compound  space group  case  method  remark  result  observed
HfTiGe$_2$O$_8$  Immm, No. 71  -  r2SCAN  -  lattice constant a 5.935 Å; lattice constant b 6.439 Å; lattice constant c 6.551 Å  -
W4MoN5  P-6m2  O substituting for N (site 1 of 3), 1 in 20  r2SCAN  doubtful: the cells may differ in a second way, such as a distortion that only some of them made, so their differences needn't come from the stated change  density of states within about 0.4 eV of the Fermi level 0.476 states/eV per atom  -
Bi$_2$Sb$_2$S$_3$Se$_3$  Cm, No. 8  Sb$_{\mathrm{S}}^{0}$ (site 2 of 3), 30-atom supercell  r²SCAN+rVV10  -  calculated widest gap near the Fermi level 0.378 eV; calculated gap between filled and empty levels 0.000 eV  -
Si$_2$CO$_6$  C2, No. 5  -  PBE  -  lattice constant a 7.672 Å; lattice constant b 4.881 Å; lattice constant c 5.142 Å  -
Si  I41/amd  neutral Si vacancy, under +1% of biaxial strain in the (001) plane, 32-atom cell, from the pure elements  modified Tersoff (force field)  -  formation energy 3.51 eV  Si (Fd-3m): vacancy formation energy = 3.6 eV (error 0.2 eV)
LuYOsAg  F-43m  (110) surface, 4.8 Å film  PBEsol  -  work function 3.29 eV  -
FeCoNi  P3m1, No. 156  (11$\bar{2}$0)-oriented surface, thickness t = 3.8 Å  PW91  doubtful: it includes the strain energy of another functional's geometry  surface energy 2.53 J/m2  -
Tl2O  -  sheet  r²SCAN+D3(BJ)  -  electron affinity 3.74 eV  -
Ba$_3$Sr$_2$Ta$_2$Nb$_2$O$_{15}$  P3m1, No. 156  Va$_{\mathrm{O}}^{0}$ (site 2 of 5), 24-atom supercell  B3LYP  -  calculated widest gap near the Fermi level 2.950 eV; calculated gap between filled and empty levels 1.179 eV  -
LiZrTa  P6$_3$/mmc, No. 194  (10$\bar{1}$0)-oriented surface, thickness t = 16.5 Å  r²SCAN+D3(BJ)  -  density of states within about 0.2 eV of the Fermi level 0.705 states/eV per atom  -
B1 LiCl  -  (001)-oriented surface, thickness t = 12.7 Å  LDA  -  surface energy 0.26 J/m2  -
GaAlIn2O6  Pm, #6  -  PBE  -  hole mass (harmonic mean over directions) 1.595 m_e  -
WMoN$_2$  Pmm2, No. 25  O$_{\mathrm{N}}$ (next to 2 Mo and 4 W), 1 of 16 replaced  PBE  doubtful: it includes the strain energy of another functional's geometry  substitution energy -0.11 eV  -
Mo$_2$CuAl$_5$  P4/mmm, No. 123  vanadium incorporated on the molybdenum sublattice (next to 8 Al and 4 Cu), x_V = 25%  PBE  -  lattice constant a 3.769 Å; lattice constant c 8.281 Å; mean distance from the doped site to its 12 nearest neighbours 2.699 Å; change in volume per atom -0.567 %  -
YNbO$_4$  P2/c, No. 13  Ti$_{\mathrm{Y}}$, 1 of 4 replaced  r2SCAN  -  net spin moment of the cell 1 μB  -
LaSn2  Cmmm  (100) surface, 4.5 Å film  PBEsol  -  surface energy 0.95 J/m2  -
GeSiO3  R-3  sheet, 1 layer  HSE06@PBE  -  electron affinity 1.19 eV  -
Ga$_3$P$_2$As  Imm2, No. 44  -  SCAN  doubtful: it includes the strain energy of another functional's geometry  formation energy -0.42 eV/atom  -
CoAgCu$_3$  Imm2, No. 44  (010)-oriented surface, thickness t = 7.3 Å  EAM (force field)  -  surface energy 1.51 J/m2  -
GaAlO$_3$  R3c, No. 161  (11$\bar{2}$0)-oriented surface, thickness t = 9.8 Å  HSE06@PBE  -  electron affinity 4.43 eV  -
WSeTe  P6$_3$mc, No. 186  -  LDA  -  calculated smallest direct gap 1.181 eV  -
SnSi$_2$Ge$_3$  P3m1, No. 156  -  LDA  -  volume 23.0 Å³/atom  -
NbMo$_2$S$_6$  Cm, No. 8  freestanding sheet, 1-layer  PBE+D3(BJ)  -  cleavage energy 0.61 J/m2  -
Ta$_2$SSe$_3$  P3m1, No. 156  Br$_{\mathrm{Se}}$ (site 3 of 3), 1 of 12 replaced  LDA  doubtful: it includes the strain energy of another functional's geometry  substitution energy -0.83 eV  -
TiTaSi$_4$  P2$_1$/m, No. 11  -  LDA  -  volume 14.1 Å³/atom  -
GaAlNP  P3m1, No. 156  (11$\bar{2}$0)-oriented surface, thickness t = 5.3 Å  WC  -  electron affinity 4.37 eV  -
Ti$_4$CN$_3$  Pm$\bar{3}$m, No. 221  -  AM05  -  density of states within about 0.4 eV of the Fermi level 0.351 states/eV per atom; energy of mixing from TiN and TiC in the Fm-3m structure -28.08 meV/atom  -
CoNiSi$_4$  P4/mmm, No. 123  Si$_{\mathrm{Co}}^{0}$, -1% biaxial strain in the (001) plane, 24-atom supercell  PBEsol  -  density of states within about 0.4 eV of the Fermi level 0.263 states/eV per atom  -
Pb$_3$Sn$_2$S$_5$  C2/m, No. 12  (010)-oriented surface, thickness t = 11.7 Å  optB86b-vdW  -  electron affinity 3.30 eV  -
GaAl$_4$P$_5$  I$\bar{4}$, No. 82  -  PBEsol  without LO-TO splitting  highest zone-center phonon 436 cm-1  -
PdTaNbS$_6$  Cm, No. 8  freestanding sheet, 1-layer  PBE+D3(BJ)  -  work function 5.51 eV  -
CaSn  Cmcm  (010) surface, 17.2 Å film  LDA  doubtful: it includes the strain energy of another functional's geometry  surface energy 0.52 J/m2  -